DFT results

According to r2SCAN with spin-orbit coupling, ΔSCF scaled to measurement, LiLa₃Ta₂O₈F₄ (I4₁/a, no. 88) (ion: Bi3+) has an A-band excitation energy of Bi(III) of 4.71 eV. At the r2SCAN level, MnRuAl₂ (Fm3̄m, no. 225) (remark: the magnetic order is undecided) shows a highest magnetic moment on any atom of 3.39 μ_B, a Js of 0.72 T, a magnitude of the spin polarization at the Fermi level of 18 % and an energy change from FM to the most stable non-FM ordering of 4 meV per magnetic atom. According to r2SCAN, TlCaVO₄ (Pnma, no. 62) has a modulus of rigidity (G) of 30 GPa and a Young's modulus of 79 GPa. At the r2SCAN level, Pt₃AuHgIn (C2/m, no. 12) shows a mass density of 17.68 g/cm^3, a decomposition energy (negative if stable) of 82 meV/atom, a cohesive energy of 4.12 eV atom⁻¹ and an electronic density of states at the Fermi level N(EF) of 0.45 per eV per atom. According to r2SCAN+rVV10, Mg₂Be₂Te₃Se (C2, no. 5) has a magnetic moment per atom of 0.00 μ_B/atom. At the r2SCAN level, NaBa4Lu3H6O6 (I4/mmm) shows a calculated Eg^dir of 2.77 eV. According to r2SCAN, Bi₆RuO₁₂ (P1̄, no. 2) has a volume per atom of 15.0 A^3/atom. According to r2SCAN+rVV10, RhIn₁₃Bi₁₃ (R3, no. 146) has a ΔEf of 0.01 eV atom⁻¹. At the r2SCAN+U+rVV10 level, liebenbergite (nickel(II) orthosilicate) shows a ΔEf of -2.04 eV atom⁻¹. As measured, it has a formation enthalpy of -1396.5 kJ/mol, or -2.0677 eV/atom (olivine, 298 K). According to r2SCAN, NaPbBi₇Si₆O₂₄ (P3, no. 143) has a ΔEf of -2.13 eV atom⁻¹. At the r2SCAN level, a (211)-oriented surface of Ni₁₀Pd₆B (Im3̄m, no. 229) shows a surface energy per unit area of 1.83 J/m^2. At the r2SCAN+rVV10 level, a (101̄4)-oriented surface of KBaPdTaO₆ (R3m, no. 160) (remark: may be polar) shows a surface energy per unit area of 1.16 J/m^2.